Computed values

compound	space group	method	average volume per atom [Å3/atom]
Li4WO5	I4	r²SCAN+U	8.8
Ti3Ta3N7	R3	r2SCAN meta-GGA	10.6
Cs<sub>2</sub>GeHgTe<sub>4</sub>	#70	r²SCAN+rVV10	40.4
BaDy<sub>2</sub>O<sub>12</sub>Pb<sub>3</sub>Ta<sub>2</sub>	#146	r2SCAN meta-GGA	14.8